Simulation summary

GaInO4Zn in R3m, Ge incorporated on the Zn sublattice (GeZn), ordered model, charge +2
functional: GGA-PBEsol
remark: its small supercell probably lowers the symmetry
distance from Ge to O (the 3 nearest O): 1.82 Å
stretching force constant between Ge and O (the 3 nearest O): 14.9 eV/Å²
distance from Ge to O (the 4th nearest O): 1.84 Å
stretching force constant between Ge and O (the 4th nearest O): 12.4 eV/Å²
distance from Ge to O (the 5th nearest O): 2.37 Å
stretching force constant between Ge and O (the 5th nearest O): -2.5 eV/Å²